Simulation summary

Bi2SSeTe [#10] by revPBE+D3(BJ) (remark: doubtful: it includes the strain energy of another functional's geometry) → energy relative to the R3m order with 100% unlike pairs 3.485 meV/atom